Simulation summary

r2SCAN meta-GGA run on BaSrZrRuO6 (Cm) (remark: doubtful: it includes the strain energy of another functional's geometry) finished: ΔH_mix relative to Ba2ZrRuO6 (C2/m) and Sr2ZrRuO6 (C2/m) = 6.667 meV atom⁻¹